1. vacancy-ordered double perovskite Cs2TeBr6, (111) surface, 6.3 Å thick layer: HSE06 valence band maximum below the vacuum level 6.41 eV
2. AsP5, sheet: TASK (remark: doubtful) valence band maximum below the vacuum level 5.27 eV